compound	space group	method	E$_{form}$ [eV per atom]
Ruddlesden-Popper Sr$_{2}$HfO$_{4}$	I4/mmm	rSCAN	-3.53